Formula; Space group; Method; Calculated band gap with spin-orbit coupling [eV]
tetragonal Ge2Ni11Te4; P4mm, #99; r²SCAN+rVV10; 0.00
monoclinic intermetallic AuGaSn3; C2/c, #15; r²SCAN; 0.00
SrNi4Bi12; Im-3; r²SCAN+rVV10; 0.00
monoclinic C3MgS6Ta6; C2/m, #12; HSE; 0.00
orthorhombic intermetallic Ta5Ru6Pt; Immm, #71; r²SCAN; 0.00
orthorhombic intermetallic MgIrSn2; Cmcm, #63; r²SCAN; 0.00
monoclinic manganese gold bromide (Mn2AuBr8); C2/m, #12; r²SCAN+U+rVV10; 0.00
BiZrS2; C2/c; HSE; 0.00